First-principles data

crystal  symmetry  functional  result
CaLa2GeO6  R-3  DFT (r2SCAN)  distance to the next valence band 0.34 eV
ZrHf3Ge2  Fmm2  DFT (r2SCAN)  mean Bader charge (Hf) 0.73 e; mean Bader charge (Zr) 0.99 e; mean Bader charge (Ge) -1.60 e
CaBi2Se4  R-3m  r2SCAN shifted to the HSE06 gap+SOC  refractive index at long wavelengths 3.60; electronic permittivity 13.0; refractive index at 589 nm 3.98; birefringence at long wavelengths 0.357; birefringence at 589 nm 0.040; onset of direct absorption at 1 per μm 0.75 eV
Cs4Pr6OsI13  C2/m  r2SCAN+rVV10  elastic constant (C44) 10.2 GPa; elastic constant (C55) 7.9 GPa; elastic constant (C66) 10.7 GPa; elastic constant (C15) 1.6 GPa; elastic constant (C25) 0.9 GPa; elastic constant (C35) -0.1 GPa
RuPd7  Fm-3m  DFT (r2SCAN)  energy of formation 0.09 eV per atom
BiSn2In  P4/mmm  r2SCAN+rVV10  unscreened plasma energy of free electrons 9.59 eV; least unscreened plasma energy over polarisations 9.48 eV; lowest plasmon 12.88 eV; plasmonic quality −ε1/ε2 at 633 nm 1.4; sunlight absorbed by an opaque piece 14 %; daylight through a 10 nm film 13 %
AlZn2Ca5  I4/mcm  DFT (r2SCAN)  nearest neighbours (Zn–Zn) 2.47 Å; nearest neighbours (Ca–Zn) 3.20 Å; nearest neighbours (Ca–Al) 3.32 Å
Na2Rb3As4  C2/m  r2SCAN+rVV10  energy of formation -0.57 eV per atom